First-principles data

Crystal & Case & Theory & Remark & ΔE$_{rem}$ (minimum over sites found, any ligands supplied by the surface) [eV] \\
\hline
TiO$_{2}$-terminated (001) face of tetragonal SrTiO$_{3}$, bare to begin with, after each of 5.0 O per nm² is replaced by 2 Br & removal of one surface atom as TiBr4(g), surface area of 1.21 nm² per cell & HSE06//r2SCAN+rVV10 & not checked against measurements; a rebuilt layer, which a real surface needn't reach; an upper bound & 1.14 \\
F adsorbed on clean GaAs(110), coverage 5.9 nm⁻² & removal of one surface atom as GaF3(g), surface area of 1.35 nm² per cell & r2SCAN+rVV10 & not checked against measurements; a rebuilt layer, which a real surface needn't reach; an upper bound & 4.71 \\
initially bare Rh(111), after adsorbing 5.4 I per nm² & removal of one surface atom as Rh(g), 0.75 nm² cell & RPBE//r2SCAN+rVV10 & not checked against measurements; an upper bound; r2SCAN+rVV10's magnetism here may be an artefact & 5.69 \\
initially adsorbate-free 4H-SiC(11-20) bearing 14.9 adsorbed HF per nm² & removal of one surface atom as SiF3(g), surface area of 1.07 nm² per cell & rev-vdW-DF2//r2SCAN+rVV10 & not checked against measurements; a rebuilt layer, which a real surface needn't reach; an upper bound & 4.32 \\